According to DFT-r2SCAN, Ag₂Ir₃O₈ in #12 has an Ir–O nearest-neighbor distance of 1.93 Å and an Ag–O nearest-neighbor distance of 2.21 Å.

According to r2SCAN+rVV10, C32H22As2N4O2 in P-1 has a volume of 10.1 Å³ per atom.

At the DFT-r2SCAN level, AsCNbTi in #186 shows a number of electrons in occupied 3d states per Ti atom of 2.9, a band center ε_3d − EF of occupied Ti states of -2.70 eV, a number of electrons in occupied 4d states per Nb atom of 4.1, a number of electrons in occupied 2p states per C atom of 3.3, a band center ε_2p − EF of occupied C states of -3.88 eV and a number of electrons in occupied 4s states per As atom of 1.5.

At the DFT-r2SCAN level, Ir₅La₈Sr in #12 shows a mean Bader effective charge QB of Sr of 0.37 e, a mean Bader effective charge QB of La of 1.13 e and a mean Bader effective charge QB of Ir of -1.89 e.

At the DFT-r2SCAN level, YSc2B6 in P6/mmm shows an intraband plasma frequency of 5.10 eV, a square root of the mean-square Fermi velocity of 6.12 ×10⁵ m/s, a ρ·λ of 12.1 ×10⁻¹⁶ Ω m², a minimum plasma frequency of 4.99 eV, a largest principal plasma frequency of 5.15 eV and a resistivity–mean free path product along the best axis of 11.6 ×10⁻¹⁶ Ω m².

At the DFT-r2SCAN level, CoGa₃La in #107 shows a density of states at the Fermi energy of 0.32 per eV per atom.

According to DFT-r2SCAN, SiSn₆Ti₁₀ in #162 has a B0 of 117 GPa.

At the DFT-r2SCAN level, Co₉GdSi₂ in #141 shows a magnetic moment of 0.46 μ_B/atom. In experiments on Co9GdSi2 (I41/amd), the saturation moment per atom is 0.15 μB.